DFT results

ZrS2Br2 in No. 12, two-dimensional crystal, 3L
functional: HISS
E_vac − E_VBM: 7.11 eV

(101) ZnCr4V5 surface in No. 123, thickness t = 11.4 Å
functional: r2SCAN
DOS within ~0.2 eV of EF: 0.947 states/eV per atom

In2Cu in No. 142, In_Cu^{0} center, 24-atom supercell, Cu-rich conditions
functional: PBEsol
ΔEf: 0.95 eV

(010) Sn2Au2Sr surface in No. 11, thickness t = 6.9 Å
functional: r²SCAN+SOC
WF: 3.90 eV

Ni2PtRuSi8 in No. 2, Co_Ni center, 1-in-6 replacement
functional: BEEF-vdW
DOS within ~0.4 eV of EF: 0.247 states/eV per atom

Sc3Y5As8 in No. 166
functional: r2SCAN
unit-cell parameter a: 8.069 Å
c-axis lattice parameter: 19.73 Å

Co4Nb3Ta in No. 6
functional: vdW-DF2
theoretical energy gap: 0.00 eV

VFe4Al3 in P4/mmm, Cd substituting for Al (site 2 of 2), 1 in 12
functional: r2SCAN
remark: doubtful: the average over energy may be far from the value at the Fermi level itself, and can even change the other way
spin polarization near EF: -18.26 %

ReW3S2Se6 in No. 6, vanadium at the W position (site 2 of 3), 1-in-6 replacement
functional: r2SCAN
DOS within ~0.4 eV of EF: 0.272 states/eV per atom

Fe2CuMn3Ge6 in No. 12
functional: r2SCAN
crystal density: 7.135 g/cm3
mean nearest-neighbour distance: 2.481 Å
unit-cell parameter a: 10.04 Å
unit-cell parameter b: 8.198 Å
c-axis lattice parameter: 5.071 Å
conventional unit cell angle β: 120.1 deg

SnZn2SiP4 in No. 82, Ge_P center, 1-in-16 replacement
functional: r2SCAN
energy of substitution: 1.60 eV

CdAgCuGeS2Se2 in No. 5
functional: PBEsol
volume per atom: 22.4 Å^3/atom